DFT results

At the revPBE level, Mn$_{3}$Ge (space group Pm-3m) shows a net magnetic moment of 1.4 μB/atom. In the lab, Mn3Ge (D0_22, I4/mmm) shows a saturation moment per atom of 0.23 μB (298 K, composition Mn3.4Ge).